Simulation summary

Calculations on tetragonal (P42/nmc) HfO2 with La on 6.25% of the cation sites and H on 3.12% of the anion sites (stress-free, one quasi-random Hf30La2O62H2 cell) with r2SCAN+rVV10 (remark: this method missed its lab check; the tetragonal cell is distorted, and is tetragonal only on average) yield an energy relative to the polar Pca21 phase of 63.9 meV per formula unit.